Simulation summary

DFT (PBEsol) predicts that VC (space group No. 194) (remark: doubtful) has a magnetic moment of 0.00 μ_B/atom.

DFT (PBEsol) gives CsCl-type RhMn a density of states within about 0.4 eV of the Fermi energy of 0.782 states/eV per atom, an electron spin polarization in an energy window around EF of 69.59 % and a largest local spin magnetic moment μ_spin of 3.431 Bohr magnetons. Measurements on RhMn (tetragonal CuAu (L1_0) type, P4/mmm) find an ordered moment of 2.3 μB (for Mn, 77 K, neutron diffraction).

PET-OMat-S (machine-learned potential) gives CsNaZn2P2 (space group P4mm) an E_form of -0.39 eV per atom.

hybrid DFT (HSE06) predicts that Zr6PbCd (space group No. 123) (periodic 1/1 multilayer) has a computed band gap Eg of 0.00 eV.